Computed values

antipolar o-HfO2 (100) film (Pbca, freestanding, 6 cation layers thick), indices referred to a 10.0 × 5.2 × 5.0 Å cell, 2 O adsorbed as peroxide per 26 Å² surface cell on each side by HSE06 on r2SCAN+rVV10 geometries (remark: this method missed its lab check; the k-mesh can miss a band edge) -> bulk-referenced ionization potential on the side with the higher vacuum level 10.63 eV, ionisation energy from the bulk band edge (face with the lower vacuum level) 9.17 eV
freestanding (111)-oriented monoclinic Hf0.5Zr0.5O2 (P21/c) thin film with a thickness of 8 cation layers, Hf/Zr in alternate layers, double-sided adsorption, 4 H2O per side, cell area 49 Å² by r2SCAN+rVV10 (remark: not checked against measurements; sensitive to the arrangement of H; the k-mesh can miss a band edge) -> IP (surface with the higher vacuum level) 6.43 eV, depth of the valence band maximum below the lower of the two surface vacuum levels 6.30 eV, depth of the conduction band minimum below the higher of the two surface vacuum levels 2.11 eV, depth of the conduction band minimum below the lower of the two surface vacuum levels 1.98 eV, computed energy band gap (counting any surface states) 4.32 eV
freestanding (011)-oriented monoclinic ZrO2 (P21/c) thin film with a thickness of 8 cation layers, εxx = εyy = -1.5%, clean slab by one-shot HSE06 on r2SCAN+rVV10 orbitals and geometries (remark: not checked against measurements; the k-mesh can miss a band edge) -> mean ionization potential (IP) of the top and bottom surfaces 7.83 eV, electron affinity E_vac − EC (avg. of both sides) 2.42 eV, computed energy band gap (counting any surface states) 5.41 eV